Computed values

Formula	Symmetry	System	Functional	Remark	Result
half-Heusler LiMgP	F-43m	-0.5% uniaxial strain along [110]	DFT-PBEsol	without LO-TO splitting	highest zone-center phonon frequency 352 cm-1
In4SbAs3	P-43m	-	GFN1-xTB (tight binding)	-	volume 30 Å³/atom
BHfN₂Cl	No. 119	-	DFT-PBEsol	-	density 6.344 g/cm³; mean distance to the nearest neighbour 1.782 Å; lattice constant a 3.887 Å; lattice constant c 8.757 Å; mean distance from the Hf site to its 4 nearest neighbours 2.118 Å
InScO₃	No. 12	at a pressure of 2.5 GPa	DFT-PBEsol	without LO-TO splitting	highest zone-center phonon frequency 664 cm-1
BaTaO₃	No. 221	biaxial ε∥ = +1.5%, (111) plane	DFT-PBE	-	volume 14 Å³/atom
CdZn2S2Te	P3m1	-	DFT-PBEsol	-	formation energy -0.5 eV/atom
TiTaAl6	Cmmm	-	DFT (LDA)	-	density of states within about 0.2 eV of the Fermi level 0.297 states/eV per atom
trigonal BaSi₂	-	+3% shear, axes [112̄0] and [0001]	WC	doubtful	mean Fermi velocity 5.718 10⁵ m/s